DFT results

- Y2Ni2Te (P-6m2), (11-20) surface, 4.0 Å film: LDA density of states within about 0.2 eV of the Fermi level 0.728 states/eV per atom